{"compound": "KTaO3/PbHf0.75Ge0.25O3 on PbHf0.75Ge0.25O3(001)", "method": "a dielectric-dependent hybrid with spin–orbit coupling", "remark": "this method failed a lab check: barrier for electrons", "conduction band step from KTaO3 to PbHf0.75Ge0.25O3 [eV]": 0.329}
{"compound": "AlAs1−xSbx (x = 0.3125)/InxAl1−xAs (x = 0.375) heterostructure grown on AlAs0.6875Sb0.3125(001)", "method": "HSE06 with spin–orbit coupling", "conduction band step from AlAs0.6875Sb0.3125 to In0.375Al0.625As [eV]": -0.0799, "valence band step from In0.375Al0.625As to AlAs0.6875Sb0.3125 [eV]": 0.209, "calculated band gap Eg of AlAs0.6875Sb0.3125 [eV]": 1.60, "calculated band gap Eg of In0.375Al0.625As [eV]": 1.73}